a free-standing (0001) film of 4 cation layers cut from hexagonal (P-3m1) La2O3 (indexed on a 3.9 × 3.9 × 6.1 Å cell, 2×2 cell, with 7 H2O taken up on each face per 53 Å² cell) was studied in r²SCAN+rVV10 (remark: not checked against measurements; the film left that phase as it relaxed, and what it became depends on the search; the phase may yet survive in DFT), where its mean bond length of OH bound to 4 cations (inside the film) equals 2.70 Å, its mean Bader charge of OH bound to 4 cations (inside the film) equals -0.79 e, its mean bond length of OH bound to 5 cations (inside the film) equals 2.76 Å and its mean Bader charge of OH bound to 5 cations (inside the film) equals -0.79 e. Within r²SCAN+rVV10, a free-standing (110) film of 10 cation layers cut from rock salt (Fm-3m) MgO (2×2 cell, with 5 HF taken up on each face per 50 Å² cell) (remark: not checked against measurements) is found to have a mean surface M–(μ_4-OH) distance of 2.08 Å, a Bader group charge averaged over surface OH species with 4-fold cation coordination of -0.86 e and a mean Bader charge of surface H$_2$O species with no bonded cation neighbors of 0.04 e.